LDA gives polar o-HfO2 with 18.8% of the cations replaced by Sn (stress-free, one quasi-random Hf26Sn6O64 cell) a mean static k value at fixed strain of 21.1, an ε11^S (static, a = long axis) of 18.4, a static dielectric constant along b at fixed strain of 22.6 and a polar-axis (c) static dielectric constant, strain-clamped of 22.3. PBEsol predicts that monoclinic P21/c Hf0.5Zr0.5O2 with 6.25% cation-site Gd doping and 1.56% of O sites vacant for charge compensation (clamped to the polar phase's (001) plane at -3% biaxial strain, in its own lowest orientation, one quasi-random Hf15Zr15Gd2O63 cell) (remark: not checked against measurements) has a mean static k value at fixed strain of 18.1, a static κ normal to the film at fixed strain, long axis out-of-plane, 2-fold axis in-plane of 15.8, an average high-frequency dielectric constant ε∞ of 5.10, a lowest principal static dielectric constant at constant strain of 15.6, a middle principal static relative permittivity at fixed strain of 18.8 and a highest principal static k value at fixed strain of 20.1. PBEsol predicts that ZrO2 (polar orthorhombic, No. 29) doped with Ca and W on 6.25% and 6.25% of the cation sites respectively (stress-free, one quasi-random Zr28Ca2W2O64 cell) has a mean static k value at fixed strain of 27.9, an ε11^S (static, a = long axis) of 23.6, a static dielectric constant along b at fixed strain of 30.6 and a polar-axis (c) static dielectric constant, strain-clamped of 29.5. PBEsol gives polar o-HfO2 with 9.38% of the cations replaced by Ce (stress-free, one quasi-random Hf29Ce3O64 cell) a mean static k value at fixed strain of 24.4, an ε11^S (static, a = long axis) of 21.5, a static dielectric constant along b at fixed strain of 26.4 and a polar-axis (c) static dielectric constant, strain-clamped of 25.2. PBEsol gives Al-doped rutile TiO2 with 4 Al replacing Ti and 2 O vacancies per 12 formula units (one quasi-random cell, stress-free, space group Pm, the ideal rutile cell's axes a ≤ b, single domain at 0 K and fixed strain) (remark: the same calculation in r2SCAN+rVV10 missed its lab check; undoped rutile TiO2 comes out much too soft) a mean static dielectric constant ε0 of 42.0, a static dielectric tensor component εaa of 44.6, a b-axis static dielectric constant of 44.6 and a static εr along c of 36.8. r2SCAN predicts that ZrO2 (polar orthorhombic, No. 29) doped with Zn and Mo on 3.12% and 3.12% of the cation sites respectively (stress-free, one quasi-random Zr30ZnMoO64 cell) has a mean static k value at fixed strain of 28.9, an ε11^S (static, a = long axis) of 22.9, a static dielectric constant along b at fixed strain of 30.6 and a polar-axis (c) static dielectric constant, strain-clamped of 33.1. PBEsol predicts that monoclinic P21/c HfO2 with 6.25% cation-site Al doping and 1.56% of O sites vacant for charge compensation (clamped to the polar phase's (001) plane at +3% biaxial strain, in its own lowest orientation, one quasi-random Hf30Al2O63 cell) (remark: not checked against measurements) has a mean static k value at fixed strain of 18.2, a static permittivity normal to the film at fixed strain, with its long axis in the film's plane and its twofold axis in the film's plane of 20.0, an average high-frequency dielectric constant ε∞ of 4.82, a lowest principal static dielectric constant at constant strain of 15.7, a middle principal static relative permittivity at fixed strain of 18.6 and a highest principal static k value at fixed strain of 20.3. LDA predicts that an anatase TiO2 supercell of 12 formula units with 1 Ti replaced by Ca and 1 O vacancy (lowest arrangement found, stress-free, space group Cm, the ideal anatase cell's axes a ≤ b, single domain at 0 K and fixed strain) (remark: the same calculation in r2SCAN+rVV10 missed its lab check) has a mean static dielectric constant ε0 of 33.8, a static dielectric tensor component εaa of 34.4, a b-axis static dielectric constant of 44.4 and a static εr along c of 22.6. r2SCAN+rVV10 predicts that t-phase HfO2 (space group P42/nmc) with 12.5 cation% Si (stress-free, one quasi-random Hf28Si4O64 cell) (remark: this method missed its lab check; the tetragonal cell is distorted, and is tetragonal only on average; the cell is held, and may deform if free) has a mean static k value at fixed strain of 25.9, a lowest principal static dielectric constant at constant strain of 17.0, a middle principal static relative permittivity at fixed strain of 26.1 and a highest principal static k value at fixed strain of 34.8. HSE06 gives Sr-doped tetragonal (P42/nmc) Hf0.75Zr0.25O2 with Sr on 3.12% of cation sites and compensating vacancies on 1.56% of O sites (stress-free, one quasi-random Hf23Zr8SrO63 cell) (remark: the same calculation in r2SCAN+rVV10 missed its lab check; the tetragonal cell is distorted, and is tetragonal only on average; linear only in small fields) a mean static k value at fixed strain of 26.8, a lowest principal static dielectric constant at constant strain of 24.2, a middle principal static relative permittivity at fixed strain of 27.4 and a highest principal static k value at fixed strain of 28.7. LDA predicts that Ca-substituted polar orthorhombic ZrO2 with Ca on 3.12% of cation sites and 1.56% of the O sites vacant to compensate it (stress-free, one quasi-random Zr31CaO63 cell) has a mean static k value at fixed strain of 24.7, an ε11^S (static, a = long axis) of 21.1, a static dielectric constant along b at fixed strain of 26.1 and a polar-axis (c) static dielectric constant, strain-clamped of 26.9. r2SCAN+rVV10 with PBEsol's Born charges and ε∞ predicts that anatase TiO2 with 1 Sr for Ti and 1 O vacancy in 8 formula units (lowest arrangement found, stress-free, space group P1, the ideal anatase cell's axes a ≤ b, single domain at 0 K and fixed strain) (remark: this method missed its lab check; the anatase cell is probably only metastable; the anatase cell is partly reconstructed) has a mean static dielectric constant ε0 of 22.9, a static dielectric tensor component εaa of 29.5, a b-axis static dielectric constant of 18.2 and a static εr along c of 20.9. LDA predicts that Hf-substituted perovskite SrTiO3 (1 Hf on Ti sites per 4 formula units) ((001) film at +2% biaxial strain, space group P1, pseudocubic axes a ≤ b, single domain at 0 K and fixed strain) (remark: the same calculation in r2SCAN+rVV10 missed its lab check; for one orientation of the dopants; the cell is polar, so this may be a frozen ferroelectric's response; omits the quantum motion that keeps real SrTiO3 non-polar) has a mean static dielectric constant ε0 of 72.6, a static k value in the film thickness direction of 101, a static dielectric tensor component εaa of 55.8, a b-axis static dielectric constant of 60.9 and a static εr along c of 101. PBEsol gives ZrO2, tetragonal, S.G. P42/nmc, cation sites 6.25% Ba and 6.25% Mo (stress-free, one quasi-random Zr28Ba2Mo2O64 cell) (remark: the same calculation in r2SCAN+rVV10 missed its lab check; the tetragonal cell is distorted, and is tetragonal only on average) a mean static k value at fixed strain of 47.3, a lowest principal static dielectric constant at constant strain of 26.1, a middle principal static relative permittivity at fixed strain of 43.7 and a highest principal static k value at fixed strain of 72.1. LDA predicts that perovskite BaTiO3 ((001) film clamped to the lattice of SrMoO3, space group Cm, pseudocubic axes a ≤ b, single domain at 0 K and fixed strain) (remark: the same calculation in r2SCAN+rVV10 missed its lab check; the cell is polar, so this may be a frozen ferroelectric's response) has a mean static dielectric constant ε0 of 321, a static k value in the film thickness direction of 43.4, a static dielectric tensor component εaa of 459, a b-axis static dielectric constant of 459 and a static εr along c of 43.4. r2SCAN gives Sr-substituted polar orthorhombic Hf0.75Zr0.25O2 with Sr on 6.25% of cation sites and 3.12% of the O sites vacant to compensate it (stress-free, one quasi-random Hf23Zr7Sr2O62 cell) a mean static k value at fixed strain of 22.8, an ε11^S (static, a = long axis) of 20.8, a static dielectric constant along b at fixed strain of 23.2 and a polar-axis (c) static dielectric constant, strain-clamped of 24.3. r2SCAN+rVV10 gives polar orthorhombic (Pca21) ZrO2 with Er on 12.5% of the cation sites and compensating vacancies on 3.12% of the O sites (stress-free, one quasi-random Zr28Er4O62 cell) (remark: a more distorted form of the stress-free polar phase is lower) a mean static k value at fixed strain of 25.2, an ε11^S (static, a = long axis) of 20.5, a static dielectric constant along b at fixed strain of 25.0 and a polar-axis (c) static dielectric constant, strain-clamped of 30.1. r2SCAN gives Gd-substituted polar orthorhombic ZrO2 with Gd on 12.5% of cation sites and 3.12% of the O sites vacant to compensate it ((111) film at +2% biaxial strain, one quasi-random Zr28Gd4O62 cell) (remark: not checked against measurements; the polar phase is strongly distorted; a more distorted form of the stress-free polar phase is lower; linear only in small fields) a mean static k value at fixed strain of 35.2, an ε⊥ (static, normal to the film plane, fixed strain) of 32.2, an ε11^S (static, a = long axis) of 22.9, a static dielectric constant along b at fixed strain of 32.5 and a polar-axis (c) static dielectric constant, strain-clamped of 50.3. HSE06 gives polar orthorhombic ZrO2 doped with 6.25% Sc (cation-site basis) with both compensating (1.56%) and uncompensated (3.12%) vacancies on the O sites (stress-free, one quasi-random Zr30Sc2O61 cell) (remark: not checked against measurements) a mean static k value at fixed strain of 25.2, an average high-frequency dielectric constant ε∞ of 4.98, an ε11^S (static, a = long axis) of 21.0, a static dielectric constant along b at fixed strain of 25.9 and a polar-axis (c) static dielectric constant, strain-clamped of 28.7. r2SCAN+rVV10 predicts that tetragonal (P42/nmc) ZrO2 with Si on 6.25% of the cation sites (clamped to the polar phase's (111) plane at +2% biaxial strain, in its own lowest orientation, one quasi-random Zr30Si2O64 cell) (remark: this method missed its lab check; the tetragonal cell is distorted, and is tetragonal only on average) has a mean static k value at fixed strain of 30.0, an out-of-plane static dielectric constant (constant strain, fourfold axis ~55° from the surface normal) of 25.3, a lowest principal static dielectric constant at constant strain of 21.4, a middle principal static relative permittivity at fixed strain of 29.0 and a highest principal static k value at fixed strain of 39.5. LDA predicts that tetragonal (P42/nmc) ZrO2 with Co on 6.25% of the cation sites and compensating vacancies on 3.12% of the O sites (stress-free, one quasi-random Zr30Co2O62 cell) (remark: the same calculation in r2SCAN+rVV10 missed its lab check) has a mean static k value at fixed strain of 37.5, a lowest principal static dielectric constant at constant strain of 22.1, a middle principal static relative permittivity at fixed strain of 43.6 and a highest principal static k value at fixed strain of 46.8. r2SCAN+rVV10 with PBEsol's Born charges and ε∞ gives anatase-phase TiO2 in which hafnium replaces 1 of the titanium atoms in 8 formula units ((101) film at +2% biaxial strain, space group P1, the ideal anatase cell's axes, single domain at 0 K and fixed strain) (remark: this method missed its lab check; the cell is polar, so this may be a frozen ferroelectric's response) a mean static dielectric constant ε0 of 62.2, a static k value in the film thickness direction of 51.8, a static dielectric tensor component εaa of 58.5, a b-axis static dielectric constant of 98.6 and a static εr along c of 29.4. PBEsol predicts that polar orthorhombic (Pca21) ZrO2 with S on 3.12% of the anion sites (stress-free, Zr32O62S2 cell) has a mean static k value at fixed strain of 27.2, an ε11^S (static, a = long axis) of 24.0, a static dielectric constant along b at fixed strain of 29.4 and a polar-axis (c) static dielectric constant, strain-clamped of 28.1. LDA gives Ca-substituted perovskite SrTiO3 (4 Ca on Sr sites per 8 formula units) (one quasi-random cell, (110) film at -2% biaxial strain, space group Pm, pseudocubic axes a ≤ b, single domain at 0 K and fixed strain) (remark: the same calculation in r2SCAN+rVV10 missed its lab check; the perovskite cell's tilts and polarity may come from its cation order; for one orientation of the dopants; the cell is polar, so this may be a frozen ferroelectric's response; omits the quantum motion that keeps real SrTiO3 non-polar) a mean static dielectric constant ε0 of 91.8, a static k value in the film thickness direction of 110, a static dielectric tensor component εaa of 156, a b-axis static dielectric constant of 50.2 and a static εr along c of 68.9.